Simulation summary

An O atom (bonded to 1 Ga and 3 Zn at 1.86 to 2.09 Å) in amorphous gallium-zinc oxide (2:1 Ga:Zn) (defect-free, melt-quenched sample 1) was studied in r²SCAN (remark: such values missed their lab check; a learned potential made the glass), where its quadrupole coupling C_Q of ¹⁷O equals 2.32 MHz and its field-gradient asymmetry η equals 0.79.
acac adsorbed on Al/Sc-terminated Al3Sc(111) (acac: acetylacetonate) was studied in rev-vdW-DF2, where its shortest bond from adsorbate O to surface Al equals 1.95 Å, its shortest bond from adsorbate O to surface Sc equals 2.17 Å, its longest C-C bond length within the adsorbate equals 1.49 Å and its C-O bond length within the adsorbate equals 1.33 Å.
An oxygen–gallium divacancy (v_O–v_Ga) in InGaZnO4 (P2/m) (with an ordered cation distribution, O site with local environment 2 Ga + 2 Zn, mean neighbour distance 2.03 Å, net spin moment 1 μB when the charge is +2 and 2 μB when it is +1, in a metastable geometry when it is +1) was studied in HISS (remark: one charge is never the lowest (negative U); such values missed their lab check), where its relaxation energy (charge +2, from the geometry of charge +1) equals 1.61 eV, its Huang Rhys factor (charge +2, from the geometry of charge +1) equals 64, its effective phonon energy (charge +2, along the +2/+1 configuration coordinate) equals 23 meV, its effective phonon energy (charge +1, along the +2/+1 configuration coordinate) equals 21 meV and its emission width at 0 K (hole capture at charge +1) equals 0.53 eV.
Within r²SCAN, Ti-alloyed polar Pca2₁ ZrO2 with Ti on 12.5% of cation sites ((001) layer biaxially strained by 0%, one Zr28Ti4O64 quasirandom cell, no configurational averaging) (remark: not checked against measurements) is found to have a lattice constant a of 5.295 Å, a lattice constant b of 5.030 Å and a lattice constant c of 5.074 Å.
the Pd + Lu system (two neutral atoms in free space) (lowest-energy state found, separate α and β spatial orbitals) was studied in scalar-relativistic ωB97M-V (remark: unlike r2SCAN's), where its net number of unpaired spins (0.9 Å apart) equals 1.
Within r²SCAN+rVV10, wurtzite AlN with 12.5% Zn and 12.5% Zr on the cation sublattice (stress-free, Al36Zn6Zr6N48 SQS supercell, one configuration) is found to have a mean Bader charge of Al of 2.50 e, a mean Bader charge of Zr of 2.30 e, a mean Bader charge of Zn of 1.09 e and a mean Bader charge of N of -2.29 e.
Within ωB97M(2)//PBE0-D3(BJ), the gas-phase reaction Bi(OtBu)3 + HF → BiF(OtBu)2 + tBuOH (remark: not checked against measurements; the reactants first form a complex; the barrier from the reactants' complex may be much higher) is found to have an activation enthalpy at 298 K (one step, from separated reactants) of -36.1 kJ/mol.
The reaction B-O + HCl → B-Cl + H-O of one molecule with one B-O bond in BPSG (Si28B6P4O75 model, Si:B:P = 14:3:2) (at one 1.37 Å bond of the attacked BO3 unit, selected for low transition-state energy, the leaving O bridging 1 B and 1 Si at an angle of 118°) was studied in r²SCAN+rVV10 (remark: the glass is a bond-switching model), where its zero-point correction to the energy of the molecule beside the bond before it reacts (relative to the free gas and the empty glass) equals 0.06 eV.
gaseous Ta(OMe)2 (name: dimethoxotantalum) was studied in ωB97M-V without VV10//ωB97X-D3(BJ) (remark: not checked against measurements; a ground state's spin is unsure), where its mean static electronic polarizability equals 14.9 Å³.
Within r²SCAN+rVV10, polar orthorhombic (Pca2_1) ZrO2, Gd on 6.25% of cation sites, Ge on 3.12% of cation sites, compensating O vacancies on 1.56% of O sites (zero stress, one Zr29Gd2GeO63 SQS supercell, coherent switching path through the t-phase) (remark: not checked against measurements) is found to have an energy of the reversed state relative to the start, with the dopants left in place of 24.6 meV per formula unit and a spontaneous polarization (half the charge switched along c) of 43.3 μC/cm².
Within RPBE//rev-vdW-DF2, *CH2NH2 → *CH2 + *NH2 on the Si-terminated (112) facet of tetragonal-phase MoSi2 is found to have an activation barrier from the adsorbed reactant of 1.11 eV.
Within r²SCAN ΔSCF on r²SCAN+rVV10 geometries, a surface Si atom (bonded to 3 N, and to C of the adsorbate; 0.3 Å below the adsorbate-free surface's top heavy atom) beside the adsorbed product of the step SiMe3(NMe2) → SiMe3* + NMe2* on bare β-Si3N4(0001) (coverage 0.67 per nm²) (remark: its lab check passed, but had no case like this; the surface is metastable, as it has a lower form; the product may have lower forms) is found to have a core-level Si 2p3/2 binding energy (from the vacuum level of the adsorbate-free surface, calibrated to one measured line) of 107.27 eV, a core-level Si 2p3/2 binding-energy shift (relative to the substrate's own line) of 0.46 eV, an initial-state part of the Si 2p3/2 shift (relative to the substrate's own line) of 0.58 eV and a final-state (screening) part of the Si 2p3/2 shift (relative to the substrate's own line) of -0.12 eV.
the reaction N2H4* → NH2NH* + H* on Mo(321) was studied in rev-vdW-DF2, where its N-H distance in the transition state (breaking bond) equals 1.36 Å, its magnitude of the transition state's imaginary frequency (rigid slab) equals 1274 cm-1, its net Bader charge on the adsorbate in the transition state equals -0.39 e and its zero-point correction to the forward barrier equals -0.20 eV.
solid Zr(C7H13N2)2(NMe2)2 (C7H13N2 has SMILES CN=C(C)C=C(C)[N-]C) (molecular solid crystallizing in P21/c, primitive cell containing 4 formula units) was studied in rev-vdW-DF2, where its mean Zr-N bond length equals 2.228 Å, its shortest intermolecular H-H contact equals 2.09 Å, its shortest intermolecular C-H contact equals 2.78 Å and its shortest intermolecular C-C contact equals 3.49 Å.
Within HSE06-D3(BJ)//r²SCAN+rVV10, the reaction Al* + 3 F* + 3 SiI4(g) → Al vacancy + AlI3(g) + 3 SiFI3(g) at a top Al atom (originally bonded to 3 F and 3 O) on surface-fluorinated α-Al2O3(0001), 10.2 F nm⁻² (for a reconstructed variant of the surface, lateral cell area 1.37 nm²) (remark: r2SCAN+rVV10 missed its lab check on which materials etch; the starting site has a lower form; the surface has many rebuilt forms, and lower ones may exist) is found to have an overall reaction energy per atom removed of 3.98 eV.
Within rev-vdW-DF2, CCHNC_ads on nickel (111) is found to have a shortest bond from adsorbate C to surface Ni of 1.88 Å, a C-C bond length within the adsorbate of 1.41 Å, a C-H bond length within the adsorbate of 1.09 Å and a longest C-N bond length within the adsorbate of 1.35 Å.